Computed values

tetragonal Au3ZnY2Mg2 [I4mm] by PBEsol -> formation enthalpy -0.6 eV/atom
tetragonal CrNb2Ti [P4/mmm] by r2SCAN -> formation enthalpy 0.1 eV/atom
rhombohedral Al2Ga4BP7 [R3m] by PET-OMAD-S (machine-learned potential) -> formation enthalpy -0.3 eV/atom
orthorhombic ordered Ba0.5Sr0.5PtGaSn2 [Amm2] by HSE06 -> formation enthalpy -0.7 eV/atom
cubic MoV [Pm-3m] by PBEsol -> formation enthalpy -0.1 eV/atom
rhombohedral Al4CuSi [R-3m] by r2SCAN -> formation enthalpy 0.0 eV/atom
monoclinic NbLa2KO6 [C2/m] by r2SCAN -> formation enthalpy -3.3 eV/atom
orthorhombic ordered Ga0.25Al0.75As0.75Sb0.25 [Amm2] by LAK -> formation enthalpy -0.4 eV/atom
rhombohedral Cu2TeI6 [R-3] by BEEF-vdW -> formation enthalpy -0.3 eV/atom
Cd2ZnSeTeS [Cc] by PBEsol -> formation enthalpy -0.5 eV/atom
tetragonal ZnAg2Cl4 [I-4] by SevenNet-0 (machine-learned potential) -> formation enthalpy -0.8 eV/atom
tetragonal ZnZrSc2 [P4/mmm] by MS-B86bl -> formation enthalpy -0.2 eV/atom